Crystal	Symmetry	System	Functional	Remark	Result
PdPt5 intermetallic	P-3m1, no. 164	-	r²SCAN	the magnetic order is undecided	maximum local moment m_max 0.29 μB; saturation magnetisation μ_0M_s 0.21 T; absolute value of the spin polarization at EF 25 %; magnetic energy difference ΔE = E_other − EFM (lowest-energy other order) 1 meV per magnetic atom
chalcopyrite BeSiAs2(1 0 0) surface	I-42d, no. 122	slab: large	the study of adsorption in HSE06 (starting from r²SCAN's structures)	-	adsorption energy E_ads of CO calculated with the HSE06 hybrid functional -0.99 eV